1. La2NiCu3Ge4 [P-4m2]: r2SCAN meta-GGA calculated band-gap energy 0.0 eV